With r2SCAN with hybrid band edges, we obtain for amorphous Hf2Sc2O7 on monolayer WS2 (remark: a learned potential made the glass; this method failed its lab check) a conduction band offset (Hf2Sc2O7 relative to WS2) of 2.229 eV and a valence band offset (barrier for holes) of 1.76 eV.